{"compound": "AgAlTe2", "space_group": "I-42d", "measured": "band gap 2.27 eV (chalcopyrite, direct)", "method": "DFT-HSE06", "calculated direct band gap [eV]": 2.12}
{"compound": "SrInBi2", "space_group": "P4/mmm", "system": "(111) surface", "method": "RPBE", "remark": "relaxed again to a volume 9% larger than its try's", "DFT-RPBE CO adsorption energy [eV]": -0.24}
{"compound": "Y6C2N", "space_group": "C2/m", "method": "DFT-r2SCAN", "modulus of rigidity (G) [GPa]": 31, "modulus of elasticity in tension [GPa]": 82}
{"compound": "MnTi15Si16", "space_group": "Cm, monoclinic", "method": "DFT-r2SCAN", "modulus of rigidity (G) [GPa]": 99, "modulus of elasticity in tension [GPa]": 244}